MACE-MPA-0 (machine-learned potential) predicts that Ba3SrHf2Se4S4 in P1 has a bulk modulus of 28 GPa.

N12 predicts that Na2BaSrAs2 in P-4m2 has a bulk modulus of 28 GPa.